Computed values

According to DFT (PBEsol), the band of the rock of CH3 bonded to Si (the higher in wavenumber of 2 such; 2 modes per cell) at the reacting site after the step O-H* + SiMe3(NEt2) → O-SiMe2(NEt2)* + CH4 on α-cristobalite SiO2(101) slab bearing 4.9 single silanols (≡Si-OH) per square nanometer of surface (1.6 nm² supercell) (remark: such values missed their lab check in r2SCAN+rVV10; the product may have lower forms) has an ω_harm (intensity-weighted mean) of 810 cm-1.